{"formula": "α-aluminum(III) oxide", "case": "C_O-Y_Al complex, spin-1/2 center with charge -1 and roughly C1 symmetry", "xc": "DFT-HSE06", "net spin magnetization summed over all Al sites [electrons]": 0.03, "net spin magnetization summed over all C sites [electrons]": 0.76, "net spin magnetization summed over all O sites [electrons]": 0.14, "net spin magnetization summed over all Y sites [electrons]": 0.07}
{"formula": "reaction Co(iPr-amd)2* → Co(CH3CH(CH3)NC(CH3)NC(CH3)CH3)(iPr-amd)* + H* on Co/Si-terminated CoSi(100) precovered with 1.9 N(CH3)2 per nm²", "case": "1.56 nm² cell, iPr-amd: N,N'-diisopropylacetamidinate", "xc": "harmonic transition-state theory on r2SCAN+rVV10//rev-vdW-DF2", "remark": "the same calculation in rev-vdW-DF2 missed its lab check on clean surfaces' barriers; the energy of spin polarization is rev-vdW-DF2's; close to its periodic image, so may depend on the cell's size; the barrier may be far too high, as the path may not begin at the reactant's lowest pose; the slab's lower magnetic state isn't used; may be too fast, as any rise to the separated fragments isn't counted; may be off by tenths of an eV, from the treatment of spin; may be bound too weakly, as this method favours another spin", "200 °C forward rate constant, log10(k/s⁻¹)": -6.5, "300 °C forward rate constant, log10(k/s⁻¹)": -3.1, "400 °C forward rate constant, log10(k/s⁻¹)": -0.7}
{"formula": "In-Ga-Zn oxide (amorphous, 2:1:3 metal atomic ratio)", "case": "O atom (bonded to 1 In and 3 Zn at 1.95 to 2.15 Å), defect-free quenched configuration #5", "xc": "DFT-r2SCAN", "remark": "such values missed their lab check; a learned potential made the glass; the sign means little, as η is near 1", "¹⁷O QCC (C_Q) [MHz]": -2.92, "EFG tensor asymmetry": 0.93}
{"formula": "CH₃NH₂ on the Si/Ti-terminated (0001) surface of Ti₅Si₃", "xc": "optB88-vdW//rev-vdW-DF2", "remark": "the same calculation in rev-vdW-DF2 missed its lab check on binding energies; the program warned about an electronic state", "harmonic Gibbs free energy of adsorption at 10 Pa and 200 °C [eV]": -0.19, "harmonic Gibbs free energy of adsorption at 10 Pa and 300 °C [eV]": 0.05, "harmonic Gibbs free energy of adsorption at 10 Pa and 400 °C [eV]": 0.29}
{"formula": "InGaZnO₄ in the amorphous phase", "case": "In atom (bonded to 4 O and 1 H; to 6 O without the defect; 1.91 Å from the defect) at an O vacancy with one H 4.0 Å away (charge -1; as H on metal; the missing O was bonded to 1 In, 1 Ga and 1 Zn; the metals nearest to the vacant site are Ga at 1.4 Å, In at 1.7 Å, Zn at 2.2 Å, Zn at 3.3 Å and In at 3.5 Å)", "xc": "DFT-r2SCAN", "remark": "such values missed their lab check, which had only other elements; a learned potential made the glass; metals trap two of the electrons, and in HSE06 such forms are almost never as stable as charge +1", "nuclear quadrupole interaction constant C_Q(¹¹⁵In) [MHz]": 120, "EFG tensor asymmetry": 0.53}
{"formula": "reaction MoCp(CO)2(NO)(g) + 1/2 CH3CH(CH3)OH(g) → Mo(s) + 1/2 CpH(g) + 1/2 CH3C(CH3)O(g) + 5/8 CH2CHCCH(g) + 3/2 CO2(g) + 1/2 HCN(g) + 1/4 N2(g)", "xc": "optB88-vdW//rev-vdW-DF2", "remark": "this method missed its lab check, putting depositions too far uphill", "electronic energy change of the reaction, ΔE [eV]": 0.90, "reaction free energy at 200 °C with each gas at 1 bar [eV]": -0.95, "reaction free energy at 300 °C with each gas at 1 bar [eV]": -1.31, "reaction free energy at 400 °C with each gas at 1 bar [eV]": -1.66}
{"formula": "cubic NbC (columbium carbide)", "sg": "No. 225", "case": "vacancy-mediated Ta diffusion, replacing niobium, with a niobium-site vacancy as its partner", "xc": "PBEsol on r2SCAN geometries", "remark": "not checked against measurements; the ideal crystal is unstable in this method", "vacancy–solute binding energy, positive for attraction [eV]": 0.04}
{"formula": "clean CoO(100)", "case": "reaction Co* + NbCl5(g) → [1 Nb in Co's place, with 3 Cl adsorbed]* + CoCl2(g) at a top Co atom (originally bonded to 5 O), simulation cell with a 1.42 nm² cross-section parallel to the surface", "xc": "rev-vdW-DF2//r2SCAN+rVV10", "remark": "not checked against measurements; its electronic state is in doubt", "energy change of the conversion reaction [eV]": -2.76}